Computed values

Formula & Functional & Remark & Result \\
\hline
isolated Rh adatom on Rh(111) with 0.25 ML Cl & DFT (PBEsol) & the added element's arrangement is assumed & shortest interatomic distance to Cl at the top of the lowest hopping barrier 2.28 Å; saddle-point height over the outermost atom of the clean surface, lowest-energy hopping path 0.21 Å; QTAIM (Bader) charge at the saddle point of the lowest-barrier hop 0.34 e; absolute value of the Hirshfeld-projected spin moment on the adatom, easiest-hop TS 0.00 Bohr magnetons \\
one Mo adatom on 0.25 ML Cl/Cu(100) & r2SCAN+rVV10 & the added element's arrangement is assumed & shortest interatomic distance to Cl at the top of the lowest hopping barrier 2.39 Å; saddle-point height over the outermost atom of the clean surface, lowest-energy hopping path 0.42 Å; QTAIM (Bader) charge at the saddle point of the lowest-barrier hop 1.17 e; absolute value of the Hirshfeld-projected spin moment on the adatom, easiest-hop TS 2.61 Bohr magnetons \\
a single Al adatom on Si(100)-(2×1), with one Cl on each dimer atom & r2SCAN+rVV10 & a lower site between the capping atoms may have been missed; may depend on the cell and k-mesh & shortest interatomic distance to Cl at the top of the lowest hopping barrier 2.50 Å; saddle-point height over the outermost atom of the clean surface, lowest-energy hopping path 1.56 Å; absolute value of the Hirshfeld-projected spin moment on the adatom, easiest-hop TS 0.00 Bohr magnetons \\